When a Zn atom (bonded to 4 O; 3.25 Å from the defect) at an O vacancy holding one H (charge +1; as H on metal; the missing O was bonded to 2 In and 1 Ga; nearest metals Ga at 1.8 Å, In at 2.3 Å, In at 2.7 Å, Zn at 3.2 Å and In at 3.5 Å) in low-density a-InGaZnO₄ model with ρ = 4.75 g·cm⁻³ is calculated with HSE06 on r2SCAN geometries (remark: such values missed their lab check; a learned potential made the glass), the quadrupole coupling C_Q of ⁶⁷Zn is 14.5 MHz.